We ran PBEsol on Mg2PSb3 [Cmc21] and found that its ΔHf is 0.02 eV per atom.